{"compound": "hexagonal GeO2", "system": "interstitial Ru atom, ground-state configuration along the migration path", "method": "GGA-PBEsol", "remark": "not checked against measurements", "ΔV_rel (q = +1, E_F = E_V) [Å^3]": 10.4, "relaxation volume for q = +1, E_F at the CBM [Å^3]": 15.4}
{"compound": "NbSi2", "space_group": "P6222", "system": "O trapped at a vacancy of Si, O next to 1 Si, including the vacancy's formation, O taken from O2 gas, removed Si referred to the pure element", "method": "r²SCAN", "remark": "not checked against measurements", "E_sol (no ZPE) [eV]": 0.38, "ZPE-corrected solution energy [eV]": 0.40}